Calculated properties

monoclinic HfO2(001) after amination, bearing bridging NH2 at 3.8 nm⁻² and bridging OH at 3.8 nm⁻², band of the Mo-Cl stretch of Cl bonded to Mo (mixed with the skeletal bend at Hf bonded to N and six O; one mode per cell) at the reacting site after the step N-H* + MoO2Cl2 → N-MoO2Cl* + HCl, cell area 1.1 nm²
functional: r2SCAN+rVV10
remark: the product may have lower forms
avg. bond length (stretching bonds): 2.360 Å
Cartesian force constant of the bonded pair projected onto the bond axis: 7.5 eV/Å²

monoclinic (P21/c) HfO2 with Al on 6.25% of the cation sites, Gd on 6.25% of the cation sites and compensating vacancies on 3.12% of the O sites, stress-free, one quasi-random Hf28Al2Gd2O62 cell
functional: r2SCAN+rVV10
mass per unit volume: 9.563 g/cm3
effective phonon frequency of the polar modes: 326 cm^-1

6-fold site of α-AlF3(01-12), reaction Al* + F* + CH3SH(g) → Al(SCH3)* + HF(g) at a top Al atom (originally bonded to 6 F), 1.92 nm² surface cell
functional: ωB97M-V//r2SCAN+rVV10
remark: not checked against measurements
reaction energy of the ligand's uptake: 0.77 eV

a Si vacancy near the interface of SiO2 on Si0.5Ge0.5(001) strained to Si, 2.2 Å into the Si0.5Ge0.5 from interface 1, at a site bonded to 2 Ge + 2 Si, Fermi level at the VBM of Si0.5Ge0.5, against Si
functional: HISS
remark: one site in one model; not checked against measurements
formation energy for a defect charge of -1: 2.78 eV
formation energy for a defect charge of -2: 3.73 eV

loss of one H atom from adsorbed C2H4 to the Hf/N-terminated HfN(100) surface, leaving CH2CH* and H*
functional: rev-vdW-DF2
remark: not checked against measurements
ΔE_rxn (species adsorbed separately): 0.26 eV

NiCl2(ad) → NiCl(ad) + Cl(ad) on Al/Ni-terminated NiAl(110) precovered with 12.8 × 10¹⁴ H atoms/cm², surface cell area 0.94 nm²
functional: harmonic transition-state theory on r2SCAN+rVV10//rev-vdW-DF2
remark: the same calculation in rev-vdW-DF2 missed its lab check on clean surfaces' barriers; the barrier may be too high, as the path starts above the reactants' lowest state; the saddle has no imaginary mode on a rigid slab; the layer rearranges into a higher form than its reference, and a lower one may exist
common logarithm of the rate constant of the back reaction in s⁻¹ per site, at 300 °C and unit coverages: 6.7
log10 of the reactive sticking probability at 300 °C, assuming no blocking by the layer: 0.0

NbCl5 on the bare CoSi2(111) surface, terminated by a complete Si-Co-Si trilayer, intact molecule, surface coverage 0.91 nm^-2
functional: r2SCAN+rVV10
remark: partly dissociated, with a bond stretched by over 18%; at best metastable, as a reacted form is lower in r2SCAN+rVV10
slab deformation energy: 0.54 eV
E_def(adsorbate): 5.08 eV
interaction energy of adsorbate and substrate frozen in their adsorbed geometries: -7.67 eV
nonlocal dispersion contribution to the adsorption energy: -0.77 eV
ΔZPVE upon adsorption: 0.01 eV
ω_max of the adsorbate (harmonic): 416 cm^-1

the gas-phase protolysis CrO2Cl2 + (CH3)2NNH2 → CrO2(CH3N(CH3)NH)Cl + HCl
functional: CCSD(T)//ωB97X-D3(BJ)
remark: the same calculation in ωB97M-V missed its lab check on transition metals' reaction enthalpies
ΔH of reaction at 298 K: -67.6 kJ/mol

dissociation of adsorbed Al(CH3)3 into adsorbed Al(CH3)2 and CH3 on the Al/Sc-terminated Al3Sc(111) surface bearing 3.0 cyclopentadienyl (Cp) per nm², surface cell area 2.03 nm²
functional: r2SCAN+rVV10//rev-vdW-DF2
remark: the same calculation in rev-vdW-DF2 missed its lab check on clean surfaces' barriers; the surface itself rearranges; may include a further rebuilding of the surface; it binds differently on the clean surface; the clean surface's cell may differ in width
transition-state energy relative to that on the clean surface, both referenced to the gas phase: 1.02 eV

indium zinc oxide (amorphous, 1 In per 1 Zn), O atom (bonded to 1 In and 3 Zn; 2.55 Å from the defect) at an O vacancy with one H 2.3 Å away (charge -1; as H on metal; the missing O was bonded to 1 In and 3 Zn; the metals nearest to the vacant site are In at 1.9 Å, Zn at 2.0 Å, Zn at 2.2 Å, Zn at 2.2 Å and In at 3.0 Å)
functional: r2SCAN
remark: not checked against measurements; a learned potential made the glass; it may ionize in a larger cell; metals trap two of the electrons, and in HSE06 such forms are almost never as stable as charge +1; without the cell's charged background, about 0.2 eV higher per unit of positive charge; with the core hole its sign may differ
initial-state O 1s core-level binding energy shift relative to the O average in the defect-free film: -0.04 eV
change in the atom's initial-state O 1s binding energy on introducing the defect: 0.30 eV

clean hexagonal La2O3(0001), C atom (bonded to H, N and C; one of 2 alike) of intact adsorbed pyridine, coverage 0.83 × 10¹⁴ cm⁻²
functional: r2SCAN ΔSCF on r2SCAN+rVV10 geometries
remark: its lab check passed, but had no case like this; a little less sure, as it converged slowly
C 1s binding energy (referenced to the vacuum level of the adsorbate-free surface, calibrated to one measured line): 291.02 eV

interstitial Ti in fluorinated silica glass (SiOF) containing 7% F, total cell charge 0, mean over cells of the lowest-energy site
functional: DD-PBE0 on r2SCAN geometries
remark: not checked against measurements; the glass is a bond-switching model
E_sol vs. isolated Ti atom: -1.88 eV

Mn(C6H4O2)2(H2O)²⁻ (aq), distorted trigonal bipyramidal, sextet, ligand bound by 4 phenolic O; ligand, in any protonation state: catecholate
functional: ωB97M-V/SMD//B3LYP-D4 with no outer waters
HOMO energy: -6.826 eV
E_LUMO (possibly a diffuse state): 0.910 eV
solvation energy from a continuum solvent model: -707.6 kJ/mol
dipole moment relative to the centre of mass: 3.54 D

Al7BN8 (Cm), vanadium at the B position, ordered alloy
functional: r2SCAN with HSE06 band edges
remark: this method missed its lab check on levels
ZPL energy for electron capture by the +1 charge state: 2.85 eV
E_rel (e⁻ capture at q = +1): 0.76 eV
mean phonon energy ħω for electron capture at q = +1: 93 meV
HR factor S, lower limit (e⁻ capture, charge state +1): 8.1
classical electron capture barrier for charge state +1: 1.45 eV
PL FWHM (300 K, electron capture, initial charge +1): 0.64 eV

Si3H8* → SiH3SiHSiH3* + H* on Si-terminated IrSi(011) (b < a < c) with 5.1 F nm⁻² preadsorbed, surface cell area 1.57 nm²
functional: RPBE//rev-vdW-DF2
remark: any barrier to entering the layer is left out; the saddle is mainly another motion than the bond's breaking
transition-state energy referenced to the vapor-phase reactant: 0.42 eV

H transfer from adsorbed SiHCl3 to the Ni/Si-terminated NiSi(010) surface (unit cell with b < a < c) to give SiCl3* and H*
functional: harmonic transition-state theory on r2SCAN+rVV10//rev-vdW-DF2
remark: the same calculation in rev-vdW-DF2 missed its lab check on barriers
log10 of the forward rate coefficient in s⁻¹ at 200 °C: 12.4
log10 of the forward rate coefficient in s⁻¹ at 300 °C: 12.4
log10 of the forward rate coefficient in s⁻¹ at 400 °C: 12.4
common logarithm of the rate constant of the back reaction in s⁻¹ per site, at 300 °C and unit coverages: 6.9
log₁₀ of the surface reaction probability per collision from the gas phase at 300 °C: 0.0

gaseous GeF(OH)3, name: fluorotrihydroxygermane
functional: binary-encounter-Bethe (BEB) theory on Hartree-Fock orbitals with an ωB97M-V threshold
remark: this method missed its lab check
peak electron-impact TICS: 8.30 Å²

rhombohedral LaAlO3 (R-3c), missing La atom complexed with Si at the Al position, lowest formation energy configuration for each q
functional: HSE06
remark: its two charges lie on unlike sites or axes; not checked against measurements
ε(-2/-1) − Ev: 0.68 eV

the aqueous cleavage of the Ge-O bond of Ge(OH)3-OGe(OH)3 (a cluster model of GeO2) by water, 4 further explicit waters, in pure water, associative path
functional: r2SCAN-D4/SMD//B3LYP-D4
remark: this method missed its lab check
largest free energy barrier at 25 °C measured from the reactants or any preceding minimum: 33.4 kJ/mol
log10 of the reaction rate per bond in 1/s from the Eyring equation for pure water at 25 °C: 6.9

orthorhombic Pca2₁ Hf0.5Zr0.5O2, (101) film, +3% biaxial strain, one Hf16Zr16O64 SQS, lowest-barrier unconstrained switching path found, 32 f.u.
functional: r2SCAN+rVV10
remark: not checked against measurements; the path passes a structure below both polar states; its saddle is one of uniform reversal
ferroelectric switching energy barrier: 9.1 meV per formula unit

4H-SiC(1-100)/SiO2 interface structure, C on Si's site (charge +1; spin moment 1 μB; 2.3 Å into the 4H-SiC from the interface; nearest its centre are C at 0.0 Å, C at 1.5 Å and C at 1.5 Å) in a stack
functional: PBEsol on HSE06 geometries
remark: atoms' shifts narrowly missed their lab check; one small model of the interface
initial-state Si 2p core-level shift (CLS) in binding energy due to the defect for a single atom at 2.8 Å from its centre (highest in value of 3 inequivalent sites there): 0.70 eV
initial-state C 1s binding energy shift due to the defect, for a single atom 2.9 Å from the defect centre: 0.44 eV
initial-state Si 2p binding energy shift due to the defect, for a single atom 2.9 Å from the defect centre: 0.64 eV
defect-induced Si 2p core-level binding energy shift (initial-state approximation, mean of 2 atoms at 3.0 Å from the defect centre): 0.59 eV
initial-state Si 2p binding energy shift due to the defect, for a single atom 3.1 Å from the defect centre: 0.62 eV
initial-state O 1s binding energy shift due to the defect, for a single atom 3.2 Å from the defect centre: 0.56 eV

gas-phase proton-transfer ligand exchange between VOCl3 and HN(CH3)2 forming VO(N(CH3)2)Cl2 + HCl
functional: PW6B95-D3(BJ)//ωB97X-D3(BJ)
remark: the same calculation in ωB97M-V missed its lab check on transition metals' reaction enthalpies
ΔH of reaction at 298 K: -18.0 kJ/mol

H interstitial in the interfacial region of Al2O3 on In-terminated (001) InP, 1.5 Å into the InP from interface 2, the lower cation-terminated (001) face of InP against Al2O3, bonded to 1 P at charge +1, bonded to 2 In at charge -1
functional: HSE06
remark: one site in one model; one charge is only metastable; this method missed its lab check
vertical charge transition level above the InP VBM (charge 0 → +1): 1.26 eV
Franck-Condon shift in the final state of the 0 → +1 charge transition: 0.51 eV
mass-weighted structural difference between the equilibrium geometries in charge states +1 and 0: 5.3 amu^½ Å

HfO2/SiO2/Si0.75Ge0.25(001) (channel strained to Si), interstitial H (charge 0; spin moment 1 μB; 1.4 Å into the amorphous SiO2 from the Si0.75Ge0.25/SiO2 interface at the channel's upper face; nearest its centre are H at 0.0 Å, Si at 1.5 Å and O at 2.5 Å) in a stack
functional: PBEsol on HSE06 geometries
remark: atoms' shifts narrowly missed their lab check; one small model of the interface; the alloy is an ordered stand-in
initial-state Si 2p binding energy shift due to the defect, for a single atom 1.5 Å from the defect centre: -0.13 eV
defect-induced O 1s core-level binding energy shift (initial-state approximation, mean of 2 atoms at 2.5 Å from the defect centre): -0.03 eV
initial-state Si 2p binding energy shift due to the defect, for a single atom 3.0 Å from the defect centre: -0.06 eV
initial-state Ge 2p binding energy shift due to the defect, for a single atom 3.1 Å from the defect centre: 0.03 eV
initial-state O 1s binding energy shift due to the defect, for a single atom 3.2 Å from the defect centre: 0.01 eV
initial-state Si 2p binding energy shift due to the defect, for a single atom 3.5 Å from the defect centre: 0.00 eV

bare monoclinic ZrO2 (-111) slab, band of the symmetric Hf-O stretch of O bonded to Hf and two Zr (mixed with the skeletal bend at Zr bonded to seven O; one mode per cell) at the reacting site after the step HfCl3* → HfCl2* + Cl* (earlier: HfCl4 dissociates at its bond to Cl), cell area 1.3 nm²
functional: rev-vdW-DF2
remark: the product may have lower forms
avg. bond length (stretching bonds): 2.012 Å

gaseous HiPr-fmd, name: N,N'-diisopropylformamidine
functional: binary-encounter-Bethe (BEB) theory on G0W0 levels//ωB97X-D3(BJ)
remark: not checked against measurements
ionization rate constant Kiz for Maxwellian electrons at Te = 2 eV: 6.3e-16 m³/s
ionization rate constant Kiz for Maxwellian electrons at Te = 3 eV: 4.9e-15 m³/s
ionization rate constant Kiz for Maxwellian electrons at Te = 5 eV: 3.2e-14 m³/s
ionization rate constant Kiz for Maxwellian electrons at Te = 10 eV: 1.7e-13 m³/s

surface reaction Ru(dmbd)(CO)3* -> Ru(CO)3* + dmbd* over the (0001) facet of Ru precovered with 7.5 CO per nm², 1.59 nm² cell, dmbd: 2,3-dimethylbutadiene
functional: rev-vdW-DF2
remark: this method missed its lab check on clean surfaces' barriers; DFT didn't follow the whole path; an earlier saddle may be higher
activation energy from the adsorbed reactant: 2.24 eV
transition-state energy referenced to the vapor-phase reactant: -1.07 eV

MgO(100) slab with 2.8 HBr per nm² adsorbed on its originally bare surface, removal of one surface atom as MgBr2(g), 1.41 nm² surface cell
functional: r2SCAN+rVV10
remark: not checked against measurements; a rebuilt layer, which a real surface needn't reach; an upper bound
removal energy at the easiest site found, with any ligands taken from the surface: 2.57 eV

4H-SiC, Mo at the Si position, 4H polytype, charge 0, spin 1, on the quasi-cubic site of Si, about C3v symmetry, nucleus: Mo with 4 C at 2.02 to 2.07 Å, part of the defect and with the most spin
functional: HSE06
remark: transition-metal guests' couplings missed their lab check; the orbital term is left out, and may be large
isotropic ⁹⁵Mo hyperfine coupling a: 57.4 MHz
anisotropic ⁹⁵Mo hyperfine constant b (A∥ = a + 2b): -3.80 MHz

OH-containing amorphous SiO2 (OH/Si molar ratio 1/6, cell composition Si36O75H6), reaction Si-OH + H2S → Si-SH + H2O of one molecule with one Si-OH bond, cleavage of one 1.61 Å bond chosen for a low-lying transition state, between an attacked Si bonded to 4 O and a leaving O bonded to 1 H and 1 Si with a bond angle of 125°
functional: rev-vdW-DF2 on r2SCAN+rVV10 geometries
remark: not checked against measurements; the glass is a bond-switching model
relative energy ΔE of the reactant complex (free gas + empty glass = 0): -0.33 eV

amorphous In-Zn oxide (In:Zn = 2:1), metal atom (of those within 4 Å) whose 1s level changes most at interstitial H (charge +1)
functional: r2SCAN ΔSCF
remark: not checked against measurements; a learned potential made the glass; some sites aren't minima in HSE06; some sites include a lasting rearrangement of the glass
intersite spread in the chemical shift of the Zn 2p photoelectron binding energy (1σ, restricted to the 14 sites where that atom is Zn): 0.22 eV

amorphous In-Ga-Zn-O (In:Ga:Zn = 4:1:1), In atom (bonded to 6 O; to 5 O without the defect; 2.51 Å from the defect) at interstitial H (charge -1; as a hydroxyl; nearest metals In at 2.4 Å, Ga at 2.5 Å, In at 2.5 Å, In at 2.6 Å and Zn at 2.7 Å)
functional: r2SCAN
remark: such values missed their lab check, which had only other elements; a learned potential made the glass; it may ionize in a larger cell; metals trap two of the electrons, and in HSE06 such forms are almost never as stable as charge +1; includes a lasting rearrangement of the glass
¹¹⁵In nuclear quadrupole coupling constant (C_Q): -260 MHz
asymmetry ηQ of the quadrupole coupling tensor: 0.40